Computed values

Within r²SCAN+rVV10, an atomically thin sheet of MoSTe (remark: doubtful) is found to have an E_vac − E_VBM of 6.09 eV.